Computed values

Compound; Space group; Method; Result
ThBC; P4122; r2SCAN meta-GGA; "PDOS(EF) of thorium 6d orbitals per eV per atom of Th 0.33; PDOS(EF) of thorium 5f orbitals per eV per atom of Th 0.22; PDOS(EF) of boron 2p orbitals per eV per atom of B 0.21; PDOS(EF) of carbon 2p orbitals per eV per atom of C 0.17"
intermetallic Sc5CuIn3; #193; r2SCAN meta-GGA; "PDOS(EF) of scandium 3d orbitals per eV per atom of Sc 0.95; PDOS(EF) of copper 3d orbitals per eV per atom of Cu 0.19; PDOS(EF) of indium 5s orbitals per eV per atom of In 0.009; PDOS(EF) of indium 5p orbitals per eV per atom of In 0.52"
intermetallic TiNi2Ga5; #139; r2SCAN meta-GGA; "PDOS(EF) of titanium 3d orbitals per eV per atom of Ti 0.52; PDOS(EF) of nickel 3d orbitals per eV per atom of Ni 0.45; PDOS(EF) of gallium 4s orbitals per eV per atom of Ga 0.024; PDOS(EF) of gallium 4p orbitals per eV per atom of Ga 0.12"
Pd4SiP; #62; r2SCAN meta-GGA; "PDOS(EF) of palladium 4d orbitals per eV per atom of Pd 0.25; PDOS(EF) of silicon 3p orbitals per eV per atom of Si 0.24; PDOS(EF) of phosphorus 3p orbitals per eV per atom of P 0.53"
intermetallic ZrRh2; #194; r2SCAN meta-GGA; "PDOS(EF) of zirconium 4d orbitals per eV per atom of Zr 0.25; PDOS(EF) of rhodium 4d orbitals per eV per atom of Rh 0.55"
intermetallic NiPtCuSn; #47; r2SCAN meta-GGA; "PDOS(EF) of nickel 3d orbitals per eV per atom of Ni 0.41; PDOS(EF) of platinum 5d orbitals per eV per atom of Pt 0.28; PDOS(EF) of copper 3d orbitals per eV per atom of Cu 0.16; PDOS(EF) of tin 5s orbitals per eV per atom of Sn 0.040; PDOS(EF) of tin 5p orbitals per eV per atom of Sn 0.40"
Pr3Mn4Sn4; Immm; r2SCAN meta-GGA; "PDOS(EF) of praseodymium 5d orbitals per eV per atom of Pr 0.81; PDOS(EF) of manganese 3d orbitals per eV per atom of Mn 0.48; PDOS(EF) of tin 5s orbitals per eV per atom of Sn 0.011; PDOS(EF) of tin 5p orbitals per eV per atom of Sn 0.14"
La2Ni3IrAs4 (lanthanum nickel iridium arsenide); #115; r2SCAN meta-GGA; "PDOS(EF) of lanthanum 5d orbitals per eV per atom of La 0.29; PDOS(EF) of lanthanum 4f orbitals per eV per atom of La 0.072; PDOS(EF) of nickel 3d orbitals per eV per atom of Ni 0.40; PDOS(EF) of iridium 5d orbitals per eV per atom of Ir 0.47; PDOS(EF) of arsenic 4s orbitals per eV per atom of As 0.021; PDOS(EF) of arsenic 4p orbitals per eV per atom of As 0.20"
Mn5Si; Cmmm; r2SCAN meta-GGA; "PDOS(EF) of manganese 3d orbitals per eV per atom of Mn 0.47; PDOS(EF) of silicon 3p orbitals per eV per atom of Si 0.24"
intermetallic Pd6Ag5Bi; #71; r2SCAN meta-GGA; "PDOS(EF) of palladium 4d orbitals per eV per atom of Pd 0.22; PDOS(EF) of silver 4d orbitals per eV per atom of Ag 0.057; PDOS(EF) of bismuth 6s orbitals per eV per atom of Bi 0.080; PDOS(EF) of bismuth 6p orbitals per eV per atom of Bi 0.47"
Sc4GaGeC2; P-6m2; r2SCAN meta-GGA; "PDOS(EF) of scandium 3d orbitals per eV per atom of Sc 0.19; PDOS(EF) of gallium 4s orbitals per eV per atom of Ga 0.051; PDOS(EF) of gallium 4p orbitals per eV per atom of Ga 0.57; PDOS(EF) of germanium 4s orbitals per eV per atom of Ge 0.025; PDOS(EF) of germanium 4p orbitals per eV per atom of Ge 0.32; PDOS(EF) of carbon 2p orbitals per eV per atom of C 0.023"
intermetallic Sr3Rh2Ga; #62; r2SCAN meta-GGA; "PDOS(EF) of strontium 4d orbitals per eV per atom of Sr 0.41; PDOS(EF) of rhodium 4d orbitals per eV per atom of Rh 0.39; PDOS(EF) of gallium 4s orbitals per eV per atom of Ga 0.087; PDOS(EF) of gallium 4p orbitals per eV per atom of Ga 0.42"
intermetallic Mn5Ru; #12; r2SCAN meta-GGA; "PDOS(EF) of manganese 3d orbitals per eV per atom of Mn 0.46; PDOS(EF) of ruthenium 4d orbitals per eV per atom of Ru 0.33"
MgTi3S6; P-3m1; r²SCAN+rVV10; "PDOS(EF) of titanium 3d orbitals per eV per atom of Ti 0.80; PDOS(EF) of sulfur 3p orbitals per eV per atom of S 0.060"
LaPt3P (lanthanum platinum phosphide); #99; r2SCAN meta-GGA; "PDOS(EF) of lanthanum 5d orbitals per eV per atom of La 0.43; PDOS(EF) of lanthanum 4f orbitals per eV per atom of La 0.095; PDOS(EF) of platinum 5d orbitals per eV per atom of Pt 0.38; PDOS(EF) of phosphorus 3p orbitals per eV per atom of P 0.48"
intermetallic W3Ru3Ir2; #47; r2SCAN meta-GGA; "PDOS(EF) of tungsten 5d orbitals per eV per atom of W 0.48; PDOS(EF) of ruthenium 4d orbitals per eV per atom of Ru 0.79; PDOS(EF) of iridium 5d orbitals per eV per atom of Ir 0.42"